Calculated properties

formula, system, functional, remark, result
interstitial O near the interface of SiO2 on Si0.75Ge0.25(001) strained to Si, "1.9 Å into the amorphous SiO2 from interface 1, bonded to 1 Ge + 2 Si at charge +1, bonded to 2 Si at charge -2", HSE06, one site in one model; one charge is only metastable; not converged with the cell's size; this method missed its lab check, "Et − Ev (-1/-2), a-SiO₂ 5.12 eV; E_CBM(a-SiO₂) − ε(-1/-2) 2.36 eV"
lone Zn adatom at a square-microfaceted A step on Os(0001), -, GGA-PBEsol, -, energy at the lower step edge relative to the terrace -1.041 eV
diffusion of the N vacancy along the Σ13 (320)[001] symmetric tilt grain boundary in rock-salt TiN, -, GGA-PBEsol, not checked against measurements, defect formation energy at the boundary minus that of the same defect in bulk TiN -0.40 eV
perovskite SrZrO3 with 2 Bi for Sr and 1 Sr vacancy in 8 formula units, "lowest arrangement found, stress-free, space group Pm, pseudocubic axes a ≤ b ≤ c, single domain at 0 K and fixed strain", r2SCAN+rVV10 with PBEsol's Born charges and ε∞, "this method missed its lab check; the cell is polar, so this may be a frozen ferroelectric's response", "smallest principal static dielectric constant εs,min 29.6; middle eigenvalue of the static dielectric tensor 39.0; max. principal static k-value 46.7"
short-circuited TiN(111)/wz-Al₀.₆₇Sc₀.₃₃N(0001)/TiN(111) heterostructure with each electrode terminated by its Ti plane, "8 cation planes thick, ordered alloy with zigzag chains of the rarer cation, rock-salt TiN strained to fit the film, abrupt single-domain model, with W in place of the metal of the electrode's first plane at its top interface, polarized away from the top interface", PBEsol on r2SCAN+rVV10 geometries, the same calculation in HSE06 missed its lab check; the electrode is strained by up to 5.6%; an electrode reconstructed, electron Schottky barrier height with polarization pointing away from the interface 0.55 eV; electron Schottky barrier height with polarization pointing toward the interface 1.43 eV; Φp (P pointing away from the interface) 2.36 eV; hole injection barrier at the electrode to which the polarization points 1.47 eV
a-Si:H with C_H = 10 at.% (simulation cell: H₁₂Si₁₀₈), "reaction Si-H + H2S → Si-SH + H2 of one molecule with one Si-H bond, at one 1.49 Å bond picked for a low transition state, with the attacked Si bonded to 1 H and 3 Si, and the leaving H to 1 Si, in the product", r2SCAN+rVV10, a learned potential made the glass, Bader charge on the attacked Si atom 0.56 e; Bader charge of the molecule-derived S -0.58 e
c-boron phosphide, Bi replacing B, G0W0@r2SCAN + r2SCAN relaxation energies, "spin-orbit coupling matters here, and is left out; not converged with the cell's size; not checked against measurements", ε(0/+) − Ev 1.41 eV
amorphous In-Ga-Zn oxide (In:Ga:Zn = 5:1:6), "O atom (neighbours Ga at 1.84 Å (which has 5 O), Zn at 1.99 Å (5 O), Zn at 2.06 Å (5 O), In at 2.11 Å (5 O)), defect-free, quenched sample 5, 1 eV broadening, energy scale calibrated to ZnO's measured peak", r2SCAN with a full core hole, such values missed their lab check; a learned potential made the glass, O K-edge XANES onset energy at σ = 0.25 Mb 532.32 eV; O K-edge XAS centroid (528–548 eV) 538.98 eV; O K-edge NEXAFS peak position (1st of 3) 535.8 eV; O K-edge absorption peak energy (2nd of 3 peaks) 540.5 eV; O K-edge XAS peak energy E_peak (3rd of 3) 542.5 eV